{"formula": "an isolated pair of neutral Mn and Hg atoms", "case": "lowest electronic state found, positive if the Hg end is positive", "xc": "scalar-relativistic r2SCAN", "μ(R = 2.2 Å) [D]": 1.18, "μ(R = 2.4 Å) [D]": 1.01, "μ(R = 2.6 Å) [D]": 0.77, "μ(R = 2.8 Å) [D]": 0.51}
{"formula": "gaseous AcOMe", "case": "name: methyl acetate", "xc": "binary-encounter-Bethe (BEB) theory on Hartree-Fock orbitals with an ωB97M-V threshold", "total electron-impact ionization cross section at the peak [Å²]": 9.64}
{"formula": "monoclinic Ga2O3", "case": "P substitutional on O, P off-center from the threefold O site adjoining two tetrahedrally coordinated Ga, charge state +1, at 1×10²⁰ defects cm⁻³, excluding scattering by free carriers", "xc": "PBEsol (partly with r2SCAN force constants) + T-matrix and Boltzmann transport", "remark": "the same calculation in r2SCAN missed its lab check on dopants that give free carriers", "average inverse relaxation time for phonon-defect scattering at 1.5 THz (mass term only) [ns⁻¹]": 0.020, "average inverse relaxation time for phonon-defect scattering at 2 THz (mass term only) [ns⁻¹]": 0.079, "average inverse relaxation time for phonon-defect scattering at 3 THz (mass term only) [ns⁻¹]": 0.53, "average inverse relaxation time for phonon-defect scattering at 4 THz (mass term only) [ns⁻¹]": 2.2, "average inverse relaxation time for phonon-defect scattering at 6 THz (mass term only) [ns⁻¹]": 15}
{"formula": "a regular O atom near the interface of amorphous Al2O3 on amorphous In3GaZn2O8", "case": "0.4 Å into the amorphous Al2O3 from interface 1, total charge +1, reaction: O-H → H on another O, sought towards the channel's middle", "xc": "HISS", "remark": "one path at one site in one model; may include a change elsewhere in the stack; not checked against measurements", "E_a,fwd [eV]": 0.05, "activation energy for the reverse reaction, E_a,r [eV]": 1.13, "total-energy change from initial to final state [eV]": -1.08}
{"formula": "reaction Ni(CH2CHCH2)(Cp)* + H* → Ni(Cp)* + CH3CHCH2* on Ni(111)", "xc": "optB88-vdW//rev-vdW-DF2", "remark": "the same calculation in rev-vdW-DF2 missed its lab check; the path may rise further; a much lower path may exist; only an estimate, as no saddle converged", "ΔE‡ from the separately adsorbed reactants [eV]": 1.21}
{"formula": "Ta4N3", "sg": "I4/mmm, No. 139", "case": "Cu substitutional on N, ordered phase, most stable inequivalent site, chemical-potential limits set by the elemental phases or by vacancies forming spontaneously, no other compounds considered", "xc": "PBEsol on r2SCAN geometries", "remark": "not checked against measurements", "solution energy of Cu under Ta-rich conditions, relative to bulk Cu [eV]": 3.65, "solution energy of Cu under N-rich conditions, relative to bulk Cu [eV]": 4.99}
{"formula": "gas-phase dissociation RuCp(SiH3)(CO)2⁺ → Ru(SiH3)(CO)2 + Cp⁺", "xc": "ωB97M-V//ωB97X-D3(BJ)", "remark": "not checked against measurements", "energy change on dissociation at 0 K [eV]": 5.14}
{"formula": "wurtzite-type Ga0.75Sc0.25N with yttrium substituted on 8.33% of the cation sites", "case": "fully relaxed, single Ga32Sc12Y4N48 SQS", "xc": "DFT-r2SCAN", "remark": "not checked against measurements", "basal-plane static dielectric constant at fixed strain": 11.00, "static relative permittivity ε_r along c at constant strain": 14.02}
{"formula": "B–F bond rupture in [B(OH)2F-F]⁻ on reaction with OH⁻ under aqueous conditions", "case": "dissociative reaction path, 1 M etchant, 3 added explicit waters", "xc": "ωB97M-V/SMD//B3LYP-D4", "remark": "this method missed its lab check; continuum solvation is poor at so high a charge", "electronic energy change on forming the reactant complex from the isolated reactants [kJ mol⁻¹]": -33.4, "electronic energy of the first transition state relative to the separated reactants (B-F breaks) [kJ/mol]": 1.1, "electronic energy of the intermediate relative to the separated reactants (with the bond broken and nothing in its place) [kJ/mol]": -38.0, "electronic energy of the second transition state relative to the separated reactants (B-O forms and H transfer) [kJ/mol]": 4.2, "product complex (PC) electronic energy relative to infinitely separated reactants [kJ mol⁻¹]": -73.5}
{"formula": "surface decomposition of SiH2I2* to SiHI2* + H* on the Si termination of NbSi2(10-12)", "xc": "r2SCAN+rVV10//rev-vdW-DF2", "remark": "the same calculation in rev-vdW-DF2 missed its lab check; it probably has a faster way to split; no saddle, as the path falls straight to the products; further bonds break past the saddle", "E_a,app along the proposed path (gas-phase reactant as reference) [eV]": -1.39}
{"formula": "AlB2-type ZrB2", "sg": "P6/mmm, No. 191", "case": "r2SCAN lattice parameters and atomic positions", "xc": "LAK", "ρ₀λ product along a (constant mean free path approximation) [×10⁻¹⁶ Ω m²]": 21.8, "ρλ along the c axis at constant λ [×10⁻¹⁶ Ω m²]": 23.8, "ratio λ/⟨σ⟩ of mean free path to direction-averaged conductivity (constant λ) [×10⁻¹⁶ Ω m²]": 22.5}
{"formula": "gas-phase dissociation ZnEt(SH)⁻ → Zn(SH)⁻ + C2H5", "xc": "ωB97M-V//ωB97X-D3(BJ)", "remark": "not checked against measurements", "energy change on dissociation at 0 K [eV]": 1.18}